compound, symmetry, theory, remark, result
CuDyOSe, P4/nmm, HSE06, 4f levels left out, theoretical bandgap 2.4 eV
Ba₂GeN, P2₁/c, r²SCAN, -, volume per atom 31 Å^3/atom